DFT results

According to r²SCAN, MgGa2PbN4 (space group No. 121) has a mass per unit volume of 6.753 g cm⁻³, an average nearest-neighbor distance ⟨dNN⟩ of 2.010 Å, a lattice parameter along the a axis of 4.683 Å, a c-axis length of 9.575 Å and a mean distance d_avg of the 4 nearest atoms from the Pb site of 2.175 Å.

According to PBE0, tetragonal zircon BiVO4 (uniaxial [100] strain of -0.8%) has a lowest zone-center optical phonon frequency (negative if imaginary) of 55.93 cm^-1.